r²SCAN run on niobium on the hafnium site in an amorphous HfO2/amorphous SiO2 stack between TiN(001) electrodes with 1.7 excess oxygen atoms per nm², site 2.6 Å from the electrode's outer plane (interface 1, amorphous HfO2), 1 N + 6 O neighbours, 8.6×10¹³ /cm² (remark: one site in one model) finished: change in the electrode's Bader electron count caused by the defect = -0.03, closest-neighbor bond length of the Nb atom, to O = 1.920 angstrom, net atomic charge of Nb from Bader analysis = 2.45 e
PBEsol run on Al_Zr substitution in the TiN(001)/amorphous ZrO2/TiN(001) sandwich containing 5.2 extra O per nm², N = 8.6×10¹³ cm⁻², 2.5 Å from the electrode's outermost plane at interface 1, site with 1 N and 6 O bonds (remark: one site in one model) finished: change in the electrode's Bader electron count caused by the defect = -0.35, net atomic charge of Al from Bader analysis = 2.52 e
HSE06 run on oxygen interstitial in an amorphous HfO2 capacitor stack with Ru(0001) electrodes, 3.0 Å from the outermost atomic plane of the electrode at interface 1, 10.5×10¹³ cm⁻² (remark: one site in one model; includes another atom's leaving its site; run without spin) finished: change in the electrode's Bader electron count caused by the defect = -0.94, closest-neighbor bond length of the O atom, to Hf = 1.910 angstrom, net atomic charge of O from Bader analysis = -1.27 e
PBEsol run on chlorine interstitial in an amorphous Al2O3 capacitor stack with Ru(0001) electrodes, 2.0 Å from the outermost atomic plane of the electrode at interface 1, 10.5×10¹³ cm⁻² (remark: one site in one model) finished: change in the electrode's Bader electron count caused by the defect = -0.42, net atomic charge of Cl from Bader analysis = -0.46 e